Simulation summary

reaction ScCp2Cl* → Sc(cyclo[CCHCHCHCH])CpCl* + H* on Al/Sc-terminated Al3Sc(111) precovered with 2.5 (Cp) per nm², surface cell area 2.03 nm²; rev-vdW-DF2 (remark: this method missed its lab check on clean surfaces' barriers; an adsorbed state may be short-lived; the surface itself rearranges); intrinsic activation energy of the surface step, from the adsorbed reactant: 1.19 eV
neutral aqueous hydrolysis of Si(OH)$_2$F–OSi(OH)$_3$ (a cluster mimicking SiO$_2$) at the Si–O bond, microsolvated by 4 additional waters, in pure water, associative channel; ωB97M-V/C-PCM//B3LYP-D4 (remark: this method missed its lab check); Gibbs free energy of the third intermediate (adduct) relative to the separated reactants at 25 °C: 46.9 kJ mol⁻¹; G(TS4) − G(separated reactants) for Si-O cleavage at 25 °C: 52.8 kJ mol⁻¹; relative Gibbs energy of the post-reaction complex (25 °C, separated reactants as zero): 22.2 kJ mol⁻¹
Si on Ga's site with added H near the interface of Al2O3 on cation-terminated In0.5Ga0.5As(001), distance into In$_{0.5}$Ga$_{0.5}$As from interface 1: 3.7 Å (upper cation-terminated (001) face of In$_{0.5}$Ga$_{0.5}$As, Al$_2$O$_3$ overlayer); HSE (remark: one site in one model; shallow levels aren't counted; the passivant doesn't stay bonded at the defect; includes a wider rearrangement of the stack); q(E$_F$ = E$_{VBM}$), In$_{0.5}$Ga$_{0.5}$As: 2 e; stable charge state for the Fermi level at the In$_{0.5}$Ga$_{0.5}$As conduction band minimum: 0.00 e
baddeleyite-type HfO$_2$, Ni$_{\mathrm{i}}$ center, μ$_{tot}$(q = +1) = 1 μB, μ$_{tot}$(q = 0) = 0 μB; HISS (remark: a lower electronic state was found; such values missed their lab check); lattice relaxation energy in charge state +1, starting from the relaxed structure of charge state 0: 1.84 eV; lattice relaxation energy in charge state 0, starting from the relaxed structure of charge state +1: 2.10 eV
gas-phase reaction In(CF3)Cl2 → In(CF3)Cl + Cl; a collision-limit estimate on ωB97M(2)//PBE0-D3(BJ) (remark: not checked against measurements); common logarithm of an upper bound on the high-pressure-limit rate constant in s⁻¹ at 200 °C: -23.4; common logarithm of an upper bound on the high-pressure-limit rate constant in s⁻¹ at 300 °C: -16.3; common logarithm of an upper bound on the high-pressure-limit rate constant in s⁻¹ at 400 °C: -11.3
(100) surface of HfF$_4$ with one extra HfF$_4$ unit, reaction Hf* + 4 F* + HNMe2(g) → HfF3(NMe2)(g) + HF(g) at the added Hf atom (originally bonded to 6 F), 1.52 nm² surface cell; r2SCAN+rVV10 (remark: this method missed its lab check on which materials etch); energy change of the overall reaction per etched atom: 3.22 eV
Ir (Fm$\bar{3}$m), foreign Mn atom on the (111) crystal face, Mn adsorbed at a terrace fcc site, one atom every 8.1 Å along the step direction, unreconstructed stepped (332) surface with 12.5 Å wide terraces separated by close-packed, {111}-microfaceted B steps; GGA-PBEsol; height relative to the unrelaxed terrace: 1.88 Å; shortest manganese-iridium distance: 2.48 Å
initially bare InP(110), after adsorbing 24.5 O per nm², 1.47 nm² cell; r2SCAN+rVV10 (remark: a rebuilt layer, which a real surface needn't reach); mean net atomic charge (Bader) before modification, surface In that gains 1 added O neighbours: 0.93 e; Q$_{Bader}$ (mean, after modification) of surface In bonded to 1 added O: 1.29 e; initial mean bond distance to back-bonded P neighbors, intact bonds, for surface In that takes up 1 added O: 2.563 Å; d$_{bb}$(In–P), mean over intact back bonds, after modification, surface In bonded to 1 added O: 2.528 Å
aqueous-phase oxidation of the Si-Si bond of SiF$_3$-Si(GeH$_3$)$_3$ (SiGe cluster model) by PAA, 3 additional explicit water molecules, 1 M etchant, stepwise oxidation; r2SCAN-D4/SMD//B3LYP-D4 (remark: this method missed its lab check); free energy of activation ΔG$_{act}$ (25 °C, max. rise from reactants or any prior minimum): 33.2 kJ mol⁻¹; log10 k (Eyring, per bond, k in s⁻¹, 25 °C, 1 M etchant): 7.0
Si$_{22}$C$_{22}$O$_{33}$H$_{66}$ supercell representing low-k OSG (SiCOH) with one terminal methyl per Si, reaction Si-O + CH3OH → Si-OCH3 + H-O of one molecule with one Si-O bond, single site chosen for a low-energy transition state: bond length 1.63 Å, Si under attack with 3 O and 1 C neighbors, departing O with 2 Si neighbors and a bond angle of 132°; PBE0-D3(BJ) on r2SCAN+rVV10 geometries (remark: barely checked against measurements; the glass is a bond-switching model; probably about 0.2 eV too low, to judge by coupled cluster on molecules; the highest of 2 saddles); relative TS energy ΔE$_{TS}$ (w.r.t. the gas-phase reactant and guest-free glass): 1.08 eV; ΔE‡ relative to the molecule's lowest minimum beside the bond: 1.58 eV
a-In-Ga-O (cation ratio In:Ga = 1:5), O atom (bonded to 3 Ga at 1.91 to 1.95 Å), melt-quench model no. 8, without defects; LAK on r2SCAN geometries (remark: such values missed their lab check; a learned potential made the glass); electric quadrupole coupling constant C_Q of the O-17 nucleus: 5.64 MHz
GaN, (Mn$_{\mathrm{Ga}}$ + Si$_{\mathrm{Ga}}$) complex, charge 0, spin 5/2, about Cs symmetry, nucleus: Ga with 4 N at 1.90 to 2.03 Å, 3.17 Å from the atom with the most spin, mean of 2 alike; HSE (remark: the isotropic part lacks core polarization); ⁶⁹Ga principal hyperfine coupling constant (smallest in magnitude): 8.05 MHz; intermediate-magnitude principal value of the ⁶⁹Ga hyperfine tensor: 8.82 MHz; ⁶⁹Ga A-tensor eigenvalue of largest magnitude: 10.3 MHz
dimerized Si(100) (2×1) with a single F chemisorbed on every dimer atom, one impact of a neutral 5 eV Cl atom, normal-incidence trajectory, lateral offset 1.31 Å from Si (2.5 Å below top) and 0.63 Å from Si (3.9 Å below top), T = 0 K; PBEsol on r2SCAN geometries (remark: not checked against measurements; one trajectory, not a mean); post-impact energy change, relaxed slab holding the Cl plus departed species at rest, referenced to the pristine slab plus free projectile: -2.18 eV
reaction SiH$_2$I$_2$* → SiH$_2$I* + I* on Ni-terminated δ-Ni$_2$Si(100) (axes b < a < c) precovered with 13.4 Si per nm², surface cell area 1.05 nm²; r2SCAN+rVV10//rev-vdW-DF2 (remark: the same calculation in rev-vdW-DF2 missed its lab check on clean surfaces' barriers; the surface itself rearranges; the saddle is mainly another motion than the bond's breaking); intrinsic activation energy of the surface step, from the adsorbed reactant: 0.24 eV; reverse activation barrier from the separately adsorbed products: 2.31 eV; energy of the activated complex relative to the reactant in the gas phase: -0.40 eV
amorphous InGaZnO$_4$ surface with 6.9 OH groups per nm², band of the Zr-O stretch of O bonded to two Zn and Zr (one mode per cell) at the reacting site before the step O-ZrCl3* + H2O → O-ZrCl2(OH)* + HCl (earlier: ZrCl4 binds at O-H and loses Cl as HCl), cell area 1.2 nm²; r2SCAN+rVV10 (remark: not checked against measurements; one small patch, and a learned potential made the glass; other bonds also changed, which the equation doesn't show); infrared intensity per cell for polarization perpendicular to the surface: 110 km/mol
RuSi (Pm$\bar{3}$m), Mo$_{\mathrm{i}}$ center; r²SCAN (remark: not checked against measurements; it pushes an atom of Ru off its site); Mo defect formation energy (reference: elemental bulk Mo): 7.90 eV
4H-SiC, (Mg$_{\mathrm{Si}}$ + P$_{\mathrm{C}}$) complex, most favourable atomic arrangement for each defect charge; HSE (remark: the spin is unsure; not checked against measurements); ε(+1/0) − E$_{VBM}$ at ΔV/V = -1.5% (hydrostatic): 0.514 eV; ε(+1/0) − E$_{VBM}$ at ΔV/V = +1.5% (hydrostatic): 0.494 eV; Fermi level above E$_V$ at which the stable charge state changes between +1 and 0, with -2% biaxial strain in the (001) plane: 0.453 eV; Fermi level above E$_V$ at which the stable charge state changes between +1 and 0, with +2% biaxial strain in the (001) plane: 0.412 eV; ε(+1/0) − E$_{VBM}$ for the lowest-energy orientation under [100] uniaxial stress at -1% strain: 0.434 eV; ε(+1/0) − E$_{VBM}$ for the lowest-energy orientation under [100] uniaxial stress at +1% strain: 0.450 eV
(101) surface of α-cristobalite SiO$_2$ with 4.9 Q³ silanols per nm², reaction O-As(NMe2)2* + H2O → O-As(NMe2)(OH)* + HNMe2 (co-reactant's ligand exchange; following O-H* + As(NMe2)3 → O-As(NMe2)2* + HNMe2; the grafted As is bonded to one O of the surface), 1.63 nm² supercell; r2SCAN+rVV10; TS bond length of the new As-O bond: 2.25 Å; TS bond length of the new H-O bond: 1.10 Å; TS bond length of the new H-N bond: 1.02 Å; transition-state O-H bond length, shorter of the two bonds broken: 1.36 Å; transition-state O-H bond length, longer of the two bonds broken: 2.30 Å; saddle-point distance R(As···N) of the bond broken in the reaction: 2.11 Å
amorphous InGaZnO_x (In/Ga/Zn molar ratio 1/1/4), Zn atom (bonded to 4 O; 3.70 Å from the defect) at an O vacancy holding two H (charge +2; as one H on metal and a hydroxyl; the missing O was bonded to 1 In, 1 Ga and 2 Zn; nearest metals Ga at 1.9 Å, Zn at 2.0 Å, In at 2.6 Å, Ga at 3.3 Å and Zn at 3.5 Å); r²SCAN (remark: such values missed their lab check; a learned potential made the glass; the structure isn't a minimum in HSE06); nuclear quadrupole coupling constant C_Q of ⁶⁷Zn: 35.9 MHz; EFG asymmetry parameter η: 0.48
surface reaction SiH$_2$I$_2$* → SiH$_2$I* + I* on silicon-terminated NbSi$_2$(10$\bar{1}$2) precovered with 7.8 CH$_3$/nm², surface cell area 1.53 nm²; harmonic transition-state theory on optB88-vdW//rev-vdW-DF2 (remark: the same calculation in rev-vdW-DF2 missed its lab check on clean surfaces' barriers; the surface itself rearranges; an adsorbed state may be short-lived; it may split as it lands; the saddle has no imaginary mode on a rigid slab; the layer rearranges into a higher form than its reference, and a lower one may exist; may include a further rebuilding of the surface; an earlier saddle may be higher); decadic logarithm of the forward rate coefficient in s⁻¹ at 200 °C: 1.7; decadic logarithm of the forward rate coefficient in s⁻¹ at 300 °C: 3.5; decadic logarithm of the forward rate coefficient in s⁻¹ at 400 °C: 4.7
C substituting for O, with H added, near the a-Al$_2$O$_3$/a-InGaZn$_4$O$_7$ interface, d$_{int}$ = 6.6 Å (in a-InGaZn$_4$O$_7$, from interface #1); HISS (remark: one site in one model; the glass itself may hold the carrier; the passivant doesn't stay bonded at the defect; includes a wider rearrangement of the stack; the same calculation in HSE06 missed its lab check); defect level (+3/-1) above E$_V$ of a-InGaZn$_4$O$_7$: 2.94 eV
single-layer CuAlP$_2$S$_6$ with the CuInP$_2$S$_6$ structure, undisplaced configuration, lattice relaxed independently; r2SCAN+rVV10 (remark: not checked against measurements); total energy minus that of the polar form: 141.84 meV per 10-atom cell
uncovered amorphous Al$_2$O$_3$ surface, one impact of a neutral 25 eV Ar atom, incident at 90° to the surface plane, undeflected path 0.83 Å from O and 1.21 Å from Al, respectively 1.5 and 1.9 Å beneath the highest host atom, depth positive below that atom, target temperature 0 K; r2SCAN molecular dynamics (remark: one trajectory, not a mean; a learned potential made the glass); total kinetic energy of the slab atoms after 48.3 fs: 12.34 eV; total kinetic energy of the slab atoms after 86.6 fs: 8.26 eV; total kinetic energy of the slab atoms after 136.4 fs: 9.21 eV; total kinetic energy of the slab atoms after 154.8 fs: 8.80 eV; total kinetic energy of the slab atoms after 173.2 fs: 8.15 eV; total kinetic energy of the slab atoms after 206.9 fs: 7.88 eV
amorphous In-Ga-Zn oxide (In:Ga:Zn = 1:3:6), O atom (bonded to 1 In, 1 Ga and 2 Zn; to 1 Ga and 3 Zn without the defect; 3.67 Å from the defect) at interstitial H (charge +1; as a hydroxyl; nearest metals Zn at 2.4 Å, Zn at 2.4 Å, Zn at 2.5 Å, Ga at 2.6 Å and Zn at 2.6 Å); r²SCAN (remark: such values missed their lab check; a learned potential made the glass); electric quadrupole coupling constant C_Q of the O-17 nucleus: 4.14 MHz; EFG asymmetry parameter η: 0.16
gaseous WF6(PMe3), name: hexafluoro(trimethylphosphine)tungsten; G0W0@ωB97X-D3(BJ)//ωB97X-D3(BJ) (remark: not checked against measurements); ionization energy of occupied level 19, counted from the highest, degenerate levels grouped: 17.6 eV; ionization energy of occupied level 20, counted from the highest, degenerate levels grouped: 19.2 eV; ionization energy of occupied level 21, counted from the highest, degenerate levels grouped: 23.6 eV; ionization energy of occupied level 22, counted from the highest, degenerate levels grouped: 25.6 eV; ionization energy of occupied level 23, counted from the highest, degenerate levels grouped: 35.7 eV; ionization energy of occupied level 24, counted from the highest, degenerate levels grouped: 36.6 eV
GaCl$_2$(H$_2$O)-PH$_2$ + H$_2$O$_2$ reaction in water (Ga–P bond oxidation, cluster model of GaP), 3 additional explicit water molecules, 1 M etchant, stepwise oxidation; ωB97M-V/C-PCM//B3LYP-D4 (remark: this method missed its lab check; includes the metal's uptake of water; the metal may hold too few waters); Gibbs free energy change from the isolated reactants to the first transition state, which involves hydrogen transfer, at 25 °C: 60.0 kJ mol⁻¹; first-intermediate Gibbs energy relative to separated reactants, bond unbroken and no new group apart from water on the metal at 25 °C: 9.1 kJ mol⁻¹; ΔG(isolated reactants → TS2) at 25 °C (Ga-O formation and 3 H transfers in TS2): 67.1 kJ mol⁻¹; relative free energy of the bond-intact second intermediate bearing a new non-aqua ligand on the metal (25 °C, sum of isolated reactants set to zero): 6.4 kJ mol⁻¹
Si(OH)$_3$-GeH$_3$ + H$_2$SO$_5$ reaction in water (Si–Ge bond oxidation, cluster model of SiGe), 3 additional explicit water molecules, 1 M preassociated etchant, stepwise oxidation; B3LYP-D4/C-PCM (remark: this method missed its lab check; ωB97M-V's barriers for Ge and SiGe are far above those from measured etch rates); free-energy increase ΔG at 25 °C between the two states identified by ωB97M-V as setting the barrier: 66.6 kJ mol⁻¹
uncoated wurtzite-phase ZnO (10$\bar{1}$0), ordered monolayer of the amine C8H19N (R-NH2 → RNH2*, R = octyl), surface density 4.47 molecules per nm², 3 in each cell; rev-vdW-DF2 (remark: this kind of calculation missed its lab check; such tilts were far too large); average inclination of the tails to the substrate normal: 41.7 °
a-Ga-Zn-O (cation ratio Ga:Zn = 1:2), O atom (bonded to 1 Ga and 3 Zn; 3.46 Å from the defect) (the lower in coupling of 2 such) at an O vacancy holding two H (charge +2; as one H on metal and a hydroxyl; the missing O was bonded to 2 Ga and 1 Zn; nearest metals Ga at 1.9 Å, Ga at 1.9 Å, Ga at 2.9 Å, Zn at 3.0 Å and Zn at 3.3 Å); r²SCAN (remark: such values missed their lab check; a learned potential made the glass); electric quadrupole coupling constant C_Q of the O-17 nucleus: -3.25 MHz; EFG asymmetry parameter η: 0.51
reaction Ru(PhEt)(chd)* → Ru(chd)* + PhEt* on Ru(10-15) precovered with 5.9 CO per nm², 1.69 nm² cell, PhEt: ethylbenzene, chd: 1,3-cyclohexadiene; r2SCAN+rVV10//rev-vdW-DF2 (remark: the same calculation in rev-vdW-DF2 missed its lab check on clean surfaces' barriers; a bond is so stretched that an adsorbate may be little more than its pieces; an adsorbate's ring lies on the surface, and has nearly left its metal); intrinsic activation energy of the surface step, from the adsorbed reactant: 0.09 eV
Zn on a Ni site at the Σ9 (221)[1$\bar{1}$0] symmetric tilt grain boundary of CsCl-structured NiAl, area per solute atom of 0.74 nm²; GGA-PBEsol (remark: not checked against measurements; the cut leaves faces that lie above the crystal's plain ones); effect of solute on work of separation, per solute atom, Rice-Wang (positive = cohesion-enhancing, negative = embrittling), without solute rearrangement to other surface sites: -0.88 eV
Al(111) (clean surface), Al atom (in C2H6Al; bonded to 2 C, and to Al of the surface) of the adsorbed product of the step AlMe3 → AlMe2* + Me*, surface coverage 0.91 nm⁻²; RPBE ΔSCF on r2SCAN+rVV10 geometries (remark: its lab check passed, but had no case like this; the product may have lower forms); binding energy of the Al 2p3/2 photoemission line (zero at the Fermi level, calibrated using one measured line): 72.54 eV; XPS chemical shift of Al 2p3/2 from the substrate component: -0.10 eV